Computed values

hydroxylated m-HfO2(-111) slab with 2.3 singly coordinated and 2.3 bridge-bonded OH groups per nm² of surface, surface Hf atom (bonded to 6 O, and to O of the adsorbate; 1.8 Å below the adsorbate-free surface's top heavy atom) beside intact adsorbed EtCOOH, coverage 0.76 per nm² | PBEsol ΔSCF on r²SCAN+rVV10 geometries (remark: its lab check passed, but had no case like this; its calibration, in a metal, may not carry over; at best metastable, as a reacted form is lower; less sure for a transition metal in a compound) | core-level Hf 4f7/2 binding energy (from the vacuum level of the adsorbate-free surface, calibrated to one measured line): 21.16 eV